At the PBE+U level, KCdCoF₆ (Imma) shows an enthalpy of formation of -2.52 eV/atom.

At the AK13 level, Zn₄S₂SeTe (Ama2) shows a theoretical electronic band gap of 1.97 eV.

At the vdW-DF2 level, a two-dimensional structure of ScGeBiTe₄ (+3% biaxial strain in its plane) shows a directionally averaged hole effective mass (harmonic mean) of 0.621 m0, an elastic strain energy of 11.85 meV per atom and an avg. in-plane σ2D (tension > 0) of 2.501 N/m.

According to LDA, Ag₃LaZr₂ (P4/mmm) has a theoretical electronic band gap of 0.00 eV.

At the PBEsol level, β-Mn-type Mo₃Al₂C (+3% biaxial strain in the (110) plane) shows an average DOS within approximately ±0.4 eV of the Fermi level of 0.647 states/eV per atom, an elastic strain energy of 24.80 meV per atom and an average in-plane normal stress (+ tensile, − compressive) of 10.06 GPa.

At the r2SCAN level, Fe₉Mo₃Co₂ (Amm2) (at 15 GPa) (remark: doubtful) shows a net magnetization of 1.75 μ_B/atom.

At the LDA level, InBi (P4/nmm) (+2.4% biaxial strain in the (110) plane, other dimensions held) (remark: doubtful: the k-mesh, or the interpolation on it, may be too coarse) shows an average DOS within approximately ±0.2 eV of the Fermi level of 0.262 states/eV per atom and an average electron speed at the Fermi level of 6.372 10⁵ m/s.

According to SevenNet-l3i5 (machine-learned potential), Co₂PtNi₄ (Imm2) has an enthalpy of formation of 0.00 eV/atom.